Simulation summary

At the SevenNet-0 (machine-learned potential) level, La4InSnSi4 (P4/m) (remark: without LO-TO splitting) shows a highest optical phonon frequency at Γ of 353 cm⁻¹.

According to r²SCAN, Cd2Zn2Se2TeS (P3m1) (on the lattice of Hg2Zn2Se2TeS) (remark: without LO-TO splitting) has a highest optical phonon frequency at Γ of 303 cm⁻¹.

According to MACE-MPA-0 (machine-learned potential), ZnCdMg2O4 (P4/mmm) (-1.5% biaxial strain in the (100) plane) (remark: without LO-TO splitting) has a highest optical phonon frequency at Γ of 573 cm⁻¹.

According to GGA-PBE, AgK2F3 (P-3m1) (remark: without LO-TO splitting) has a highest optical phonon frequency at Γ of 273 cm⁻¹.

As measured, InSe (γ (3R), R3m) at ambient pressure has a highest zone-centre phonon of 225 cm⁻¹ (single crystal, A1 nonpolar mode, Raman scattering). According to PET-OMat-S+D3(BJ) (machine-learned potential), monoclinic InSe (C2/m) (at 1 GPa) (remark: doubtful: it relaxed to a cell whose proportions differ from the given one's by over 8%; without LO-TO splitting) has a highest optical phonon frequency at Γ of 212 cm⁻¹.

According to GGA-PBEsol, InGaAl2P4 (P3m1) (-1.5% biaxial strain in the (0001) plane) (remark: without LO-TO splitting) has a highest optical phonon frequency at Γ of 448 cm⁻¹.

At the PET-MAD-S 1.6 (machine-learned potential) level, BaGe2P2 (I4/mmm) (remark: without LO-TO splitting) shows a highest optical phonon frequency at Γ of 185 cm⁻¹.

According to GGA-PBE, Cu2Pt (I4/mmm) (remark: without LO-TO splitting) has a highest optical phonon frequency at Γ of 226 cm⁻¹.